Relaxed structures from a DFT study of S on P's site at the P core of the 30° Shockley partial in GaP (F-43m)

They can include metastable forms and reference structures, such as a clean host or a free molecule. Learned potentials proposed many of the starting structures, and made any amorphous part.

The defect in the dipole's cell (Ga288P287S, charge +1), relaxed in r2SCAN:
576
Lattice="20.6184 -18.908 0.9328 19.5518 18.908 -0.8187 0 0 15.4207" pbc="T T T"
P 12.014 9.044 -0.346
Ga 27.619 9.823 -0.272
P 16.534 5.896 -0.176
Ga 25.441 6.668 -0.195
P 18.738 9.032 -0.155
P 25.409 9.028 -0.198
Ga 14.26 9.824 -0.223
P 14.285 12.189 -0.197
Ga 16.606 3.542 -0.114
Ga 23.29 3.528 -0.092
P 23.223 5.886 -0.144
Ga 18.768 6.674 -0.144
Ga 20.966 9.812 -0.148
P 20.964 12.173 -0.113
Ga 16.526 12.97 -0.124
Ga 23.183 12.952 -0.137
P 23.2 15.314 -0.062
Ga 14.625 0.401 0.04
Ga 21.184 0.384 0.041
P 16.59 15.331 -0.039
Ga 18.829 16.133 -0.012
P 12.445 -0.448 0.125
Ga 25.829 -2.748 0.227
Ga 12.502 -2.822 0.264
P 30.426 -3.45 0.387
Ga 10.309 -6.066 0.456
Ga 30.408 -5.835 0.479
P 10.346 -3.734 0.481
P 8.065 -6.739 0.578
Ga 5.845 -2.8 0.713
Ga 32.694 -2.701 0.827
P 5.886 -0.422 0.866
Ga 3.735 0.431 0.946
P 39.642 -0.407 1.066
Ga 37.437 0.396 1.122
P 32.869 -0.356 1.231
P 4.054 2.775 1.16
Ga 6.322 3.544 1.225
P 6.383 5.903 1.318
Ga 33.164 3.603 1.443
P 33.199 5.954 1.479
Ga 8.637 6.663 1.497
P 10.984 2.704 1.627
P 30.953 2.886 1.61
Ga 28.758 6.726 1.612
P 28.742 9.074 1.635
Ga 10.894 9.861 1.557
P 9.188 -0.616 1.702
Ga 13.22 3.538 1.732
P 13.161 5.895 1.657
P 26.559 5.9 1.724
Ga 15.403 6.68 1.737
P 15.385 9.04 1.717
Ga 24.297 9.803 1.74
P 17.724 2.747 1.837
P 24.407 2.745 1.838
Ga 19.951 3.529 1.847
Ga 26.616 3.536 1.776
P 19.884 5.887 1.792
Ga 22.109 6.667 1.784
P 22.076 9.026 1.775
Ga 17.622 9.82 1.77
P 17.634 12.181 1.806
P 24.287 12.162 1.772
Ga 19.863 12.967 1.826
P 28.888 -0.392 1.882
Ga 24.537 0.386 1.934
P 19.912 15.329 1.908
Ga 22.134 16.129 1.895
P 15.64 -0.401 2.02
P 22.324 -0.405 1.969
Ga 11.294 0.391 1.986
Ga 17.859 0.393 1.98
P 18.01 -16.142 2.124
Ga 20.23 -15.343 2.093
P 20.235 -3.545 2.103
Ga 15.781 -2.76 2.125
Ga 22.46 -2.761 2.106
P 20.294 -12.983 2.166
Ga 15.862 -12.183 2.223
Ga 22.523 -12.196 2.176
P 15.867 -9.826 2.246
P 22.549 -9.835 2.202
Ga 24.784 -9.052 2.244
Ga 18.088 -9.045 2.202
P 18.067 -6.686 2.185
P 24.778 -6.691 2.217
Ga 20.292 -5.903 2.169
P 13.571 -3.559 2.216
P 26.974 -3.537 2.196
Ga 29.206 -2.71 2.238
Ga 30.941 0.627 2.243
Ga 13.612 -5.924 2.26
Ga 27.015 -5.898 2.287
Ga 9.171 -2.922 2.345
P 29.279 -9.866 2.389
Ga 11.416 -9.078 2.373
P 11.402 -6.722 2.402
P 31.533 -6.668 2.442
Ga 6.947 -5.977 2.522
P 6.959 -3.622 2.579
Ga 33.785 -5.911 2.653
P 33.838 -3.549 2.737
Ga 7.169 0.406 2.679
Ga 36.102 -2.777 2.83
P 2.723 -0.409 2.877
Ga 0.524 0.405 2.926
P 36.338 -0.418 3.032
Ga 34.145 0.363 3.128
P 7.492 2.717 3.143
P 34.248 2.754 3.328
Ga 32.095 6.721 3.426
Ga 9.775 3.453 3.483
Ga 29.886 3.694 3.549
P 9.772 5.838 3.457
P 29.857 6.019 3.541
P 12.014 9.044 3.511
Ga 12.013 6.668 3.56
Ga 14.258 9.829 3.633
Ga 27.63 9.827 3.581
P 14.351 2.744 3.698
P 27.728 2.756 3.697
Ga 16.593 3.532 3.745
P 16.528 5.89 3.68
P 23.229 5.888 3.709
Ga 18.763 6.672 3.712
Ga 25.447 6.677 3.657
P 18.739 9.032 3.699
P 25.415 9.036 3.656
Ga 20.968 9.815 3.707
P 14.277 12.195 3.661
P 20.976 12.178 3.741
Ga 16.519 12.971 3.736
Ga 23.198 12.964 3.717
Ga 27.803 0.372 3.825
P 21.075 2.743 3.783
Ga 23.291 3.528 3.76
P 16.572 15.332 3.826
P 23.248 15.331 3.789
Ga 18.808 16.131 3.849
P 19 -0.402 3.899
P 25.606 -0.407 3.901
Ga 14.474 0.396 3.92
Ga 21.211 0.386 3.884
P 21.329 -16.137 4.015
Ga 23.564 -15.336 4.029
P 16.9 -3.548 4.05
Ga 19.116 -2.76 4.02
P 12.224 -0.418 4.021
Ga 16.901 -15.348 4.068
P 16.96 -12.983 4.135
P 23.638 -12.978 4.107
Ga 19.181 -12.195 4.102
P 19.198 -9.833 4.127
Ga 21.426 -9.049 4.125
P 21.411 -6.689 4.105
Ga 16.954 -5.908 4.112
Ga 23.643 -5.909 4.13
P 23.588 -3.551 4.056
Ga 12.439 -2.773 4.132
Ga 25.819 -2.757 4.09
Ga 25.879 -12.198 4.17
P 25.915 -9.833 4.185
Ga 14.758 -9.052 4.184
P 14.737 -6.695 4.172
P 28.172 -6.668 4.24
P 30.441 -3.445 4.238
P 12.544 -9.842 4.269
Ga 28.159 -9.045 4.29
Ga 10.258 -5.914 4.324
Ga 30.413 -5.832 4.332
P 10.225 -3.519 4.346
P 8.058 -6.725 4.434
Ga 5.921 -2.797 4.555
Ga 32.731 -2.732 4.67
P 6.167 -0.428 4.664
Ga 31.01 0.624 4.724
Ga 3.922 0.401 4.767
P 39.576 -0.408 4.941
Ga 37.375 0.399 5.007
P 4.084 2.762 5.006
P 33.061 -0.412 5.076
Ga 6.337 3.539 5.068
P 6.391 5.902 5.164
Ga 33.185 3.609 5.279
P 33.206 5.958 5.335
Ga 8.64 6.669 5.346
P 30.988 2.87 5.427
Ga 10.894 9.865 5.411
P 10.943 2.677 5.499
P 13.151 5.879 5.515
Ga 28.754 6.733 5.492
P 28.74 9.078 5.498
Ga 13.196 3.514 5.592
Ga 26.607 3.541 5.613
P 19.887 5.888 5.645
P 26.555 5.903 5.58
Ga 15.396 6.672 5.592
Ga 22.111 6.667 5.636
P 15.383 9.034 5.57
P 22.077 9.026 5.63
Ga 17.621 9.816 5.624
Ga 24.297 9.803 5.595
P 24.286 12.16 5.631
P 29.065 -0.342 5.728
P 17.731 2.748 5.687
P 24.399 2.745 5.694
Ga 19.956 3.53 5.7
P 17.637 12.178 5.657
Ga 19.867 12.967 5.676
Ga 22.144 16.134 5.734
P 15.673 -0.405 5.814
P 22.302 -0.408 5.836
Ga 17.88 0.393 5.801
Ga 24.506 0.385 5.814
P 19.92 15.33 5.753
P 17.995 -16.14 5.983
Ga 20.219 -15.34 5.952
P 20.29 -12.98 6.023
Ga 22.519 -12.188 6.034
P 18.065 -6.685 6.044
Ga 20.29 -5.905 6.027
P 13.576 -3.567 6.037
P 20.23 -3.546 5.962
P 26.996 -3.519 6.048
Ga 15.782 -2.763 5.965
Ga 22.455 -2.763 5.964
Ga 11.169 0.369 6.027
Ga 15.867 -12.18 6.077
P 15.868 -9.823 6.105
P 22.549 -9.828 6.057
Ga 18.088 -9.044 6.06
Ga 24.786 -9.045 6.101
P 24.785 -6.682 6.072
Ga 13.617 -5.928 6.101
Ga 27.025 -5.885 6.141
Ga 29.235 -2.678 6.086
P 29.28 -9.862 6.242
Ga 11.417 -9.083 6.198
P 11.407 -6.732 6.197
P 31.53 -6.665 6.299
Ga 6.946 -5.977 6.386
Ga 9.15 -2.888 6.388
Ga 33.781 -5.907 6.518
P 6.946 -3.628 6.467
P 33.826 -3.544 6.616
Ga 36.086 -2.765 6.697
P 2.759 -0.402 6.666
Ga 0.554 0.405 6.734
Ga 7.078 0.415 6.704
P 36.269 -0.401 6.931
P 7.458 2.742 7.015
P 9.153 -0.592 7.059
Ga 34.057 0.422 7.051
P 34.235 2.787 7.195
Ga 9.752 3.475 7.336
P 9.765 5.853 7.313
Ga 32.088 6.726 7.282
Ga 29.893 3.591 7.384
P 29.873 5.951 7.388
Ga 12.01 6.674 7.412
P 12.015 9.048 7.365
Ga 27.619 9.825 7.438
P 14.378 2.746 7.546
P 27.709 2.772 7.542
P 16.536 5.899 7.533
Ga 25.441 6.669 7.515
P 25.41 9.028 7.512
Ga 14.261 9.827 7.486
P 14.286 12.191 7.513
Ga 27.88 0.419 7.619
P 21.072 2.742 7.64
Ga 16.605 3.544 7.594
Ga 23.29 3.528 7.617
P 23.223 5.887 7.566
Ga 18.769 6.676 7.566
P 18.74 9.034 7.555
Ga 20.967 9.814 7.562
P 20.967 12.175 7.597
Ga 16.527 12.972 7.587
Ga 23.186 12.957 7.571
P 23.209 15.318 7.646
P 25.665 -0.394 7.728
Ga 14.633 0.403 7.744
Ga 21.187 0.384 7.748
P 16.591 15.332 7.672
Ga 18.83 16.134 7.699
P 12.478 -0.442 7.822
P 18.972 -0.401 7.76
P 21.337 -16.137 7.861
Ga 16.901 -15.344 7.931
Ga 23.572 -15.339 7.871
P 16.887 -3.545 7.905
P 23.597 -3.544 7.909
Ga 19.106 -2.758 7.876
Ga 25.829 -2.748 7.937
P 16.96 -12.98 7.993
P 23.641 -12.98 7.954
Ga 19.181 -12.194 7.96
Ga 25.884 -12.204 8.019
P 19.201 -9.832 7.983
P 25.915 -9.837 8.039
Ga 14.747 -9.051 8.04
Ga 21.428 -9.047 7.982
P 14.724 -6.691 8.029
P 21.416 -6.687 7.96
Ga 16.944 -5.905 7.969
Ga 23.648 -5.904 7.984
Ga 12.493 -2.808 7.979
P 12.525 -9.823 8.127
Ga 28.157 -9.047 8.144
P 28.168 -6.67 8.097
P 30.426 -3.449 8.098
Ga 10.312 -6.061 8.165
Ga 30.408 -5.834 8.19
P 10.346 -3.744 8.174
P 8.068 -6.74 8.286
Ga 5.857 -2.79 8.407
Ga 32.694 -2.701 8.538
P 5.907 -0.412 8.553
Ga 3.757 0.428 8.65
P 39.645 -0.407 8.781
Ga 37.439 0.396 8.835
P 32.869 -0.355 8.941
P 4.056 2.775 8.869
Ga 6.32 3.55 8.928
P 6.383 5.908 9.03
Ga 33.164 3.603 9.154
P 33.199 5.954 9.19
Ga 8.636 6.669 9.204
P 9.22 -0.594 9.322
P 10.992 2.71 9.319
P 30.953 2.886 9.321
Ga 28.759 6.727 9.323
P 28.742 9.076 9.345
Ga 10.894 9.863 9.267
Ga 13.223 3.542 9.432
P 13.166 5.899 9.364
P 26.56 5.901 9.435
Ga 15.406 6.684 9.446
P 15.387 9.043 9.427
Ga 24.3 9.809 9.449
P 17.729 2.749 9.545
P 24.407 2.746 9.549
Ga 26.617 3.537 9.487
P 19.887 5.89 9.501
Ga 22.112 6.67 9.494
P 22.08 9.029 9.485
Ga 17.624 9.823 9.48
P 17.636 12.184 9.516
P 24.293 12.168 9.48
Ga 19.866 12.969 9.535
P 28.887 -0.392 9.592
Ga 24.537 0.386 9.645
Ga 19.955 3.532 9.557
P 19.917 15.331 9.618
Ga 22.14 16.13 9.6
P 15.672 -0.403 9.713
P 22.324 -0.404 9.679
Ga 11.311 0.392 9.658
Ga 17.881 0.395 9.687
P 18.01 -16.142 9.835
Ga 20.231 -15.343 9.804
P 20.235 -3.544 9.812
Ga 15.786 -2.762 9.834
Ga 22.46 -2.761 9.816
P 20.295 -12.983 9.877
Ga 15.862 -12.183 9.934
Ga 22.524 -12.196 9.888
P 22.549 -9.835 9.913
Ga 18.088 -9.045 9.913
P 18.067 -6.686 9.894
P 24.778 -6.69 9.928
Ga 20.292 -5.903 9.879
P 13.578 -3.565 9.92
P 26.974 -3.537 9.907
Ga 29.206 -2.71 9.949
P 15.867 -9.826 9.955
Ga 24.784 -9.052 9.956
Ga 13.615 -5.927 9.97
Ga 27.014 -5.897 9.998
Ga 9.184 -2.88 10.015
Ga 30.94 0.627 9.953
P 29.279 -9.862 10.1
Ga 11.416 -9.075 10.086
P 11.403 -6.719 10.114
P 31.533 -6.666 10.152
Ga 6.954 -5.964 10.225
P 6.975 -3.609 10.278
Ga 7.225 0.399 10.347
Ga 33.785 -5.909 10.363
P 33.838 -3.548 10.447
Ga 36.102 -2.776 10.54
P 2.741 -0.409 10.586
Ga 0.537 0.404 10.639
P 36.338 -0.418 10.743
Ga 34.145 0.363 10.839
P 7.495 2.715 10.844
P 34.248 2.754 11.039
Ga 32.095 6.721 11.138
Ga 9.768 3.458 11.155
P 9.775 5.841 11.165
P 12.015 9.046 11.221
Ga 29.886 3.694 11.26
P 29.857 6.019 11.252
Ga 12.015 6.67 11.264
Ga 14.259 9.83 11.342
Ga 27.632 9.832 11.291
P 14.36 2.748 11.402
P 27.727 2.756 11.408
P 16.532 5.894 11.389
P 23.231 5.891 11.419
Ga 18.767 6.675 11.422
Ga 25.448 6.68 11.368
P 18.742 9.034 11.409
P 25.417 9.04 11.366
Ga 20.971 9.817 11.417
P 14.278 12.196 11.371
Ga 16.52 12.972 11.446
Ga 23.201 12.966 11.423
Ga 27.802 0.372 11.536
P 21.077 2.744 11.494
Ga 16.602 3.537 11.453
Ga 23.293 3.53 11.471
P 20.979 12.181 11.451
P 16.574 15.332 11.536
P 23.252 15.334 11.498
P 19.005 -0.401 11.614
P 25.606 -0.406 11.612
Ga 14.533 0.403 11.607
Ga 21.215 0.388 11.598
Ga 18.811 16.131 11.558
P 21.333 -16.137 11.726
Ga 23.568 -15.338 11.737
Ga 19.12 -2.759 11.73
P 12.29 -0.429 11.667
Ga 16.902 -15.348 11.779
P 16.96 -12.983 11.845
P 23.639 -12.98 11.819
Ga 19.181 -12.195 11.812
P 19.198 -9.832 11.838
Ga 21.426 -9.048 11.836
P 21.411 -6.688 11.816
Ga 16.957 -5.909 11.824
Ga 23.643 -5.908 11.841
P 16.905 -3.549 11.76
P 23.588 -3.55 11.767
Ga 12.461 -2.787 11.841
Ga 25.818 -2.756 11.801
Ga 25.88 -12.199 11.881
P 25.915 -9.834 11.898
Ga 14.759 -9.054 11.895
P 14.74 -6.698 11.883
P 30.441 -3.445 11.948
P 12.545 -9.841 11.981
Ga 28.159 -9.044 12.001
P 28.172 -6.668 11.951
Ga 10.259 -5.903 12.031
Ga 30.413 -5.832 12.043
P 10.226 -3.486 12.038
P 8.06 -6.716 12.141
Ga 5.927 -2.795 12.245
Ga 32.731 -2.733 12.38
P 6.215 -0.431 12.362
Ga 31.009 0.624 12.434
Ga 3.946 0.397 12.477
P 39.58 -0.408 12.649
Ga 37.378 0.399 12.716
P 4.091 2.759 12.716
P 33.06 -0.413 12.786
Ga 6.344 3.533 12.771
P 6.394 5.896 12.876
Ga 33.185 3.608 12.989
P 33.207 5.957 13.046
P 30.988 2.87 13.137
Ga 8.641 6.664 13.055
Ga 10.894 9.863 13.122
P 10.937 2.694 13.202
P 13.151 5.883 13.224
Ga 28.754 6.734 13.202
P 28.741 9.081 13.208
Ga 13.218 3.523 13.3
Ga 26.608 3.541 13.323
P 26.555 5.904 13.29
Ga 15.4 6.672 13.301
Ga 22.113 6.668 13.347
P 15.383 9.034 13.28
P 22.078 9.027 13.34
Ga 17.622 9.816 13.334
Ga 24.299 9.803 13.305
P 24.285 12.163 13.341
P 29.065 -0.342 13.438
P 17.732 2.749 13.398
P 24.4 2.746 13.405
Ga 19.958 3.531 13.411
P 19.888 5.889 13.356
P 17.637 12.178 13.367
Ga 19.867 12.967 13.386
Ga 22.144 16.134 13.442
P 15.674 -0.404 13.531
Ga 17.885 0.394 13.518
Ga 24.506 0.386 13.526
P 19.921 15.33 13.463
P 22.302 -0.407 13.551
Ga 11.428 0.454 13.647
P 17.997 -16.141 13.693
Ga 20.22 -15.341 13.661
P 20.29 -12.98 13.733
Ga 22.519 -12.188 13.743
Ga 20.291 -5.904 13.738
P 13.586 -3.572 13.748
P 20.231 -3.545 13.674
Ga 15.793 -2.764 13.676
Ga 22.456 -2.763 13.676
Ga 15.867 -12.18 13.788
P 15.869 -9.824 13.816
P 22.549 -9.828 13.767
Ga 18.089 -9.044 13.771
Ga 24.786 -9.045 13.812
P 18.066 -6.685 13.755
P 24.785 -6.682 13.783
Ga 13.621 -5.935 13.812
P 26.996 -3.52 13.759
Ga 29.234 -2.678 13.797
Ga 11.417 -9.08 13.908
P 11.406 -6.724 13.906
Ga 27.025 -5.885 13.852
P 29.281 -9.866 13.953
P 31.53 -6.666 14.009
Ga 6.946 -5.983 14.095
Ga 9.143 -2.983 14.098
Ga 33.781 -5.908 14.228
P 6.926 -3.621 14.178
P 33.826 -3.545 14.326
Ga 36.085 -2.765 14.407
P 2.766 -0.402 14.372
Ga 0.557 0.405 14.441
Ga 7.011 0.421 14.439
P 36.268 -0.402 14.639
P 7.468 2.728 14.727
Ga 34.057 0.421 14.761
S 9.103 -0.611 14.923
P 34.235 2.786 14.905
P 9.765 5.842 15.023
Ga 32.088 6.726 14.991
Ga 9.761 3.462 15.071
Ga 29.893 3.59 15.094
P 29.873 5.95 15.097
Ga 12.009 6.669 15.127
Ga 27.881 0.419 15.329
P 14.373 2.744 15.262
P 27.71 2.772 15.253
P 25.666 -0.394 15.438
P 21.071 2.741 15.352
P 18.967 -0.4 15.478
P 21.339 -16.138 15.57
Ga 16.901 -15.344 15.641
Ga 23.574 -15.34 15.579
P 16.888 -3.544 15.619
P 23.598 -3.544 15.62
Ga 19.107 -2.758 15.588
P 16.96 -12.981 15.703
P 23.642 -12.981 15.664
Ga 19.181 -12.194 15.67
Ga 25.884 -12.207 15.729
P 19.201 -9.832 15.694
P 25.916 -9.84 15.749
Ga 21.428 -9.047 15.692
P 14.725 -6.691 15.743
P 21.416 -6.687 15.671
Ga 16.945 -5.905 15.681
Ga 23.648 -5.904 15.694
P 12.526 -9.823 15.835
Ga 14.748 -9.052 15.751
P 28.168 -6.672 15.807
Ga 28.158 -9.049 15.855
